DFT results

NZr [Fm-3m], under uniaxial compression along [111], all other stress components relaxed by r²SCAN → distance between the Zr-N neighbours that the load stretches most (at 0% compressive strain) 2.293 Å, distance between the Zr-N neighbours that the load stretches most (at 0.8% compressive strain) 2.291 Å, distance between the Zr-N neighbours that the load stretches most (at 2% compressive strain) 2.287 Å, distance between the Zr-N neighbours that the load stretches most (at 4% compressive strain) 2.282 Å, distance between the Zr-N neighbours that the load stretches most (at 6% compressive strain) 2.277 Å, distance between the Zr-N neighbours that the load stretches most (at 8% compressive strain) 2.272 Å